Simulation summary

In5Ga2As2Sb5 in R3m
functional: DFT-PBEsol
volume: 31 Å³/atom

AuNi3Hf4 in Pm
functional: SevenNet-l3i5 (machine-learned potential)
volume: 17 Å³/atom

Ni2BC in Pm
functional: OFR2
density of states within about 0.4 eV of the Fermi level: 0.498 states/eV per atom

SrCaSnGeSe4 in P-1
functional: PET-OMAD-S (machine-learned potential)
shear modulus (Hill average): 25.63 GPa
Young's modulus (Hill average): 63.09 GPa
highest zone-centre vibration of the computed cell: 197.4 cm⁻¹
energy relative to the P2/m order: -15.22 meV/atom
Poisson's ratio (Hill average): 0.231
longitudinal speed of sound in a polycrystal: 3.829 km/s

Hf5Sc2N3 in R-3m
functional: DFT-PBEsol
volume: 16 Å³/atom

MoTi2Ge2 in P4/mbm
functional: DFT (r2SCAN)
formation energy: -0.6 eV/atom

MnCa2O3 in Immm, +3.6% [010] uniaxial strain, lateral dimensions fixed
functional: OFR2
magnetic moment: 0.0 μB/atom

ZnPt4Zr2Mg in R-3m, ordered R-3m structure with 50% unlike-atom pairs
functional: DFT (r2SCAN)
density of states within about 0.4 eV of the Fermi level: 0.444 states/eV per atom
energy relative to the R-3m order with 100% unlike pairs: 39.49 meV/atom